Calculated properties

crystal  symmetry  functional  remark  computed E_g^dir − E_g (DD-RSH-CAM) [eV]
BaInGe4N7  #186  DD-RSH-CAM with spin-orbit coupling  -  0.00
NaTlTa2O7  Imma  DD-RSH-CAM with spin-orbit coupling  -  0.27
Ba2HoInTe5  #36  DD-RSH-CAM  4f levels left out  0.00
Zn2Ni(BF4)2F6  #148  DD-RSH-CAM with spin-orbit coupling  -  0.00
Cs2Cd3S4  #72  DD-RSH-CAM with spin-orbit coupling  -  0.00
Li3Ca2PN4  #12  DD-RSH-CAM  -  0.07
Ba2SiS4  #11  DD-RSH-CAM with spin-orbit coupling  -  0.03
CaHgCdF6  #174  DD-RSH-CAM with spin-orbit coupling  -  0.28
Ga2HfS4  #156  DD-RSH-CAM with spin-orbit coupling  -  1.01
AcZrO2N  #7  DD-RSH-CAM with spin-orbit coupling  -  0.03
Bi2MgO6  P-31m  DD-RSH-CAM with spin-orbit coupling  -  0.00
ZnS  #160  DD-RSH-CAM with spin-orbit coupling  -  0.00